DFT results

formula & space group & case & theory & remark & result \\
\hline
4H-SiC & - & P$_{Si}$-Va$_{C}$ complex, C(k) and Si(k) sites, spin moment 0 μB in the +1 charge state and 1 μB in the 0 charge state, with the +1 state in a metastable geometry & DD-r2SCAN & such values missed their lab check & structural relaxation energy of the q = +1 state from the atomic positions of the q = 0 state 0.55 eV; electron–phonon coupling strength (Huang–Rhys factor) in charge state +1, from the geometry of charge state 0 13; effective phonon energy ħΩ in charge state +1, along the +1/0 configuration coordinate 37 meV; structural relaxation energy of the q = 0 state from the atomic positions of the q = +1 state 0.53 eV; electron–phonon coupling strength (Huang–Rhys factor) in charge state 0, from the geometry of charge state +1 12; effective phonon energy ħΩ in charge state 0, along the +1/0 configuration coordinate 39 meV \\
β-Si3N4 & P63/m & Tc on Si's site, net spin 2 μB at charge -3 and 3 μB at charge -4, in a metastable form at charge -3 & DD-r2SCAN & one charge is never the lowest (negative U); an unsure charge correction; such values missed their lab check & structural relaxation energy of the q = -3 state from the atomic positions of the q = -4 state 1.37 eV; structural relaxation energy of the q = -4 state from the atomic positions of the q = -3 state 1.29 eV \\